Calculated properties

*MoOBr2 → *MoOBr + *Br over Mo(111) / r2SCAN+rVV10//rev-vdW-DF2 (remark: the same calculation in rev-vdW-DF2 missed its lab check; the saddle has no imaginary mode on a rigid slab) / forward barrier E_a,fwd, referenced to the adsorbed reactant 0.16 eV
the reaction Ru(acac)2(CO)* → Ru(acac)(CO)* + acac* on Ru/Si-terminated CsCl-type RuSi(110), acac: acetylacetonate / rev-vdW-DF2 (remark: this method missed its lab check) / forward barrier E_a,fwd, referenced to the adsorbed reactant 0.38 eV
surface reaction SiHN(C(CH3)(NCH3))(CH3)(ads) → SiN(C(CH3)(NCH3))(CH3)(ads) + H(ads) on IrSi(011) with Si termination (lattice parameters b < a < c) / optB88-vdW//rev-vdW-DF2 (remark: the same calculation in rev-vdW-DF2 missed its lab check) / forward barrier E_a,fwd, referenced to the adsorbed reactant 0.72 eV
the reaction Al(EtCp)(CH3)* → Al(CH3)* + (EtCp)* on Al/Ni-terminated NiAl(110) / r2SCAN+rVV10//rev-vdW-DF2 (remark: the same calculation in rev-vdW-DF2 missed its lab check) / forward barrier E_a,fwd, referenced to the adsorbed reactant 0.28 eV
reaction Al(EtCp)(CH3)* → Al(CH3)* + (EtCp)* on Al/Co-terminated CoAl(110) / rev-vdW-DF2 (remark: this method missed its lab check) / forward barrier E_a,fwd, referenced to the adsorbed reactant 0.49 eV
the reaction Ta(CH3C(CH2)CH3)F4* → TaF4* + CH3C(CH2)CH3* on Al-terminated Al3Ta(110) / RPBE//rev-vdW-DF2 (remark: the barrier may be too low, as DFT didn't follow the whole path) / forward barrier E_a,fwd, referenced to the adsorbed reactant 0.87 eV
splitting of adsorbed cyclo[CH(SiI2)CHCHCHCH] into adsorbed Cp and adsorbed SiI2 on the Co/Si-terminated (100) facet of CoSi / rev-vdW-DF2 (remark: this method missed its lab check; a bond is so stretched that an adsorbate may be little more than its pieces; the barrier may be far too high, as the path may not begin at the reactant's lowest pose) / forward barrier E_a,fwd, referenced to the adsorbed reactant 1.01 eV
dissociation of adsorbed CH3NCH2 into adsorbed CH3NCH and an adsorbed H atom on Al-terminated γ-TiAl(110) / r2SCAN+rVV10//rev-vdW-DF2 (remark: the same calculation in rev-vdW-DF2 missed its lab check; the slab's lower magnetic state isn't used) / forward barrier E_a,fwd, referenced to the adsorbed reactant 0.41 eV / energy of the activated complex relative to the reactant in the gas phase -1.24 eV
dissociation of adsorbed CCCC(CF)O into CCCC(C)O* and F* on Al-terminated θ-CuAl2(001) / optB88-vdW//rev-vdW-DF2 (remark: the same calculation in rev-vdW-DF2 missed its lab check; the surface itself rearranges) / forward barrier E_a,fwd, referenced to the adsorbed reactant 0.02 eV
CH3CH(CH3)CH3* → CH3C(CH3)CH3* + H* on the Mo/N-terminated β-Mo2N(001) surface / optB88-vdW//rev-vdW-DF2 (remark: the same calculation in rev-vdW-DF2 missed its lab check) / forward barrier E_a,fwd, referenced to the adsorbed reactant 0.92 eV / energy of the activated complex relative to the reactant in the gas phase 0.29 eV
reaction Al(acac)(CH3)* → Al(CH3)* + acac* on Rh(211), acac: acetylacetonate / rev-vdW-DF2 (remark: this method missed its lab check; DFT didn't follow the whole path) / forward barrier E_a,fwd, referenced to the adsorbed reactant 1.24 eV
the reaction CH3CCHCCH2* → CH2CCHCCH2* + H* on Al-terminated RuAl(100) / rev-vdW-DF2 (remark: this method missed its lab check) / forward barrier E_a,fwd, referenced to the adsorbed reactant 1.36 eV
Al(CH3CH(CH2)CH3)2F* → Al(CH3CH(CH2)CH3)2* + F* on the Al-terminated Al3Ti(110) surface / r2SCAN+rVV10//rev-vdW-DF2 (remark: the same calculation in rev-vdW-DF2 missed its lab check; only an estimate, as no saddle converged) / forward barrier E_a,fwd, referenced to the adsorbed reactant 0.60 eV / energy of the activated complex relative to the reactant in the gas phase -1.18 eV
SiClOCH(CH2N(CH3)2)(CH3)* → dmap* + SiCl* on Si-terminated NiSi2(111), dmap: 1-dimethylamino-2-propoxide / rev-vdW-DF2 (remark: this method missed its lab check) / forward barrier E_a,fwd, referenced to the adsorbed reactant 0.19 eV
elementary step Co(CH2CHCH2)* + * → Co(CH2CHCH)* + H* on CoSi2(111) with Si termination / RPBE//rev-vdW-DF2 / forward barrier E_a,fwd, referenced to the adsorbed reactant 1.46 eV
dissociation of adsorbed Al(C2H5)3Cl into adsorbed Al(C2H5)3 and Cl on the Al/Rh-terminated RhAl(110) surface / optB88-vdW//rev-vdW-DF2 (remark: the same calculation in rev-vdW-DF2 missed its lab check; the barrier may be too low, as DFT didn't follow the whole path) / forward barrier E_a,fwd, referenced to the adsorbed reactant 0.32 eV